We ran RPBE//rev-vdW-DF2 on cyclo[C(CH2CH3)CH2CH2CH2CH] adsorbed on Al/Ru-terminated RuAl(110) (remark: the same calculation in rev-vdW-DF2 missed its lab check) and found that its ΔE_ads (negative for stable adsorption) is 0.15 eV and its formation energy relative to CH4(g) and H2(g) is 6.95 eV.
When Ga:MgZnO2 (Pmc2₁) at [Ga] = 6.6×10²⁰ cm⁻³, i.e. 3.12% of the Zn sites (ordered alloy, periodic array of neutral dopants, at the undoped r2SCAN lattice, no spin-orbit coupling) is calculated with r2SCAN (remark: not checked against measurements), the energy shift upon doping of the lowest component of the split valence band maximum is -0.067 eV, the spectral weight of the lowest sublevel of the split valence band edge is 30 %, the doping-induced shift of the second-lowest VBM-derived level is 0.028 eV and the spectral weight of the second-lowest VBM-derived level is 61 %.
When the reaction Co(CH3N(CH3)CH2CHN(CH3)CH3)Cl* → CoCl* + CH3N(CH3)CH2CHN(CH3)CH3* on Co(0001) is calculated with r²SCAN+rVV10//rev-vdW-DF2 (remark: this method puts whole depositions too far uphill), the reaction energy for separately adsorbed reactants and products is 0.12 eV.
When Sr at the Hf position paired with Sr at the Hf position in ordered Hf0.5Zr0.5O2 (Pc) (polar orthorhombic phase, Hf and Zr in alternate (001) planes, charge -1, spin 1/2, about C1 symmetry, nucleus: Sr with 8 O at 2.22 to 2.70 Å, part of the defect, 2.28 Å from the atom with the most spin) is calculated with HSE06 (remark: this charge is never the stable one; the isotropic part lacks core polarization), the smallest-magnitude principal value of the ⁸⁷Sr hyperfine tensor is -13.9 MHz, the ⁸⁷Sr principal hyperfine coupling constant of intermediate magnitude is -14.0 MHz and the strontium-87 hyperfine tensor eigenvalue with the largest absolute value is -38.2 MHz.
When a single interstitial Ir atom in a-Ga2O3 (charge 0, mean over cells) is calculated with HSE06 on r²SCAN geometries (remark: not checked against measurements; a learned potential made the glass; charge or spin leaves the guest in some cells; an electronic state is unsure), the diffusion barrier for 10 Å of travel starting at the global-minimum site is 3.11 eV.
We ran r²SCAN+rVV10 on r²SCAN geometries on a single interstitial Ru atom in a-SrTiO3 (charge +3, Fermi level at mid-gap, mean over cells' lowest sites) (remark: not checked against measurements; a learned potential made the glass) and found that its solution energy relative to bulk Ru is 1.69 eV and its solution energy relative to a free Ru atom is -4.98 eV.
When Y/W co-doped orthorhombic Pbcn Hf0.5Zr0.5O2 with 6.25% Y and 3.12% W on the cation sites (stress-free, one quasi-random Zr15Hf14Y2WO64 cell) is calculated with HSE06 on r²SCAN+rVV10 geometries (remark: not checked against measurements), the energy of the highest filled state with respect to the polar Pca2_1 phase's, with the anions as the alignment reference is -0.33 eV and the conduction band minimum relative to that of the polar Pca21 phase (aligned at the anions) is 0.23 eV.
When F on O's site next to Zr on Y's site in cubic Y2O3 (Ia-3) (charge -1, spin 1/2, on the Y site with 6 O at a mean 2.28 Å, about C1 symmetry, nucleus: O with 4 Y at 2.23 to 2.28 Å, 4.06 Å from the atom with the most spin) is calculated with PBEsol on HSE06 geometries, the ¹⁷O isotropic hyperfine coupling constant is -11.9 MHz, the ¹⁷O dipolar hyperfine coupling T (A∥ = a_iso + 2T) is -2.83 MHz, the ¹⁷O quadrupolar coupling constant C_Q is -0.82 MHz and the Voronoi atomic spin population ρ is 0.056 electrons.
We ran optB88-vdW//rev-vdW-DF2 on Cl overlayer of adatoms on Al-terminated Ni2Al3(10-11) (1.21 nm² cell) (remark: not checked against measurements) and found that its average formation energy per adsorbate at a coverage of 0.8 nm⁻², relative to gas-phase Cl2 is -2.98 eV, its average formation energy per adsorbate at a coverage of 4.1 nm⁻², relative to gas-phase Cl2 is -2.85 eV, its average formation energy per adsorbate at a coverage of 5.8 nm⁻², relative to gas-phase Cl2 is -2.70 eV, its average formation energy per adsorbate at a coverage of 8.3 nm⁻², relative to gas-phase Cl2 is -2.54 eV, its average formation energy per adsorbate at a coverage of 9.9 nm⁻², relative to gas-phase Cl2 is -2.43 eV and its average formation energy per adsorbate at a coverage of 10.8 nm⁻², relative to gas-phase Cl2 is -2.32 eV.
We ran RPBE//r²SCAN+rVV10 on the etch step *Ti + *OH + HF(g) → *Ti-F + H2O(g) (HF turning OH into H2O) on hydroxylated anatase TiO2(001), with 4.7 terminal OH per nm² (1.28 nm² cell) (remark: not checked against measurements) and found that its adsorption energy of the unreacted molecule (negative = exothermic) is -0.44 eV, its minimum ΔE_rxn over the sites sampled (separated reactants → separated products) is -0.53 eV and its reaction energy from the separated reactants to the adsorbed products, before desorption is 0.24 eV.
We ran r²SCAN+rVV10 on Ti substituting for W in free-standing monolayer 2H-WTe2 (remark: such values missed their lab check) and found that its (+/0) CTL above the VBM is -0.16 eV, its (+/0) CTL below the CBM is 1.34 eV, its vacuum-referenced (+1/0) charge transition level is -5.04 eV, its (0/-) CTL above the VBM is 0.46 eV, its (0/-) CTL below the CBM is 0.71 eV and its vacuum-referenced (0/-1) charge transition level is -4.42 eV.
We ran r²SCAN-D4/SMD//B3LYP-D4 on H3PO4 attack on a Si(OSiH3)F2-OSiH3 cluster representing SiO2 with Si–O bond rupture in aqueous medium (2 further explicit waters, etchant at 1 mol/L, associative path) (remark: this method missed its lab check) and found that its Gibbs energy of activation at 25 °C taken as the largest increase from the reactants or any preceding minimum is 60.8 kJ/mol and its log10 k (Eyring, per bond, k in s⁻¹, 25 °C, 1 M etchant) is 2.1.
We ran RPBE on rescaled r²SCAN geometries on a free-standing (111) nanofilm (thickness 1.19 nm) of Ag (Fm-3m) (5 atomic layers, with 6.9 F atoms/nm² adsorbed in an ordered layer on the top face, 300 K, current along [10-1]) (remark: not checked against measurements) and found that its ballistic conductance per unit width at E − E_F = -0.2 eV is 9.76 G₀/nm, its ballistic conductance per unit width at E − E_F = -0.1 eV is 9.75 G₀/nm, its ballistic conductance per unit width at E − E_F = +0.1 eV is 10.1 G₀/nm and its ballistic conductance per unit width at E − E_F = +0.2 eV is 9.74 G₀/nm.
We ran r2SCAN on AlP:Ge (F-43m, N_Ge = 3.8×10²⁰ cm⁻³, 1.56% of Al sites) (periodic array of neutral dopants, at the undoped r2SCAN lattice, no spin-orbit coupling) (remark: the same calculation in HSE06 missed its lab check; its carriers are neither clearly free nor bound) and found that its calculated change in E_g with doping (host-like valence edge to host-like conduction edge) is -0.008 eV.
When the RuAl(110)/O-terminated α-quartz SiO2(0001) coincidence interface with Mn substituted on Ru sites (substituting for Ru 2.4 Å from the interface plane, one solute atom per 1.26 nm², matched at 10:6 surface cells, rotated by 0°, SiO2 strained by 1.1% and -1%) is calculated with r2SCAN (remark: not checked against measurements; an idealized interface, with no sites tried inside the SiO2; the partner has distorted; the host has moments that may be an artifact; the interface was relaxed in a higher electronic state), the segregation energy E_seg (zero: solute substituting in bulk RuAl, negative: bound) is -0.87 eV.
When random substitution of ruthenium by magnesium in Ru (P6_3/mmc) (3.1 per 100 lattice sites, atoms at rest, averaged over directions) is calculated with LDA + Kubo-Greenwood on PBEsol geometries, the residual electrical resistivity is 19.0 μΩ·cm and the specific residual resistivity of the defects ρ_0/c is 6.1 μΩ cm per % of sites.